Simulation summary

Q: What does HSE06 give for the (10-10) surface of Hf3Ti3Ge2Si (P-62m) (18.1 Å film)?
A: The calculated energy gap is 0.00 eV.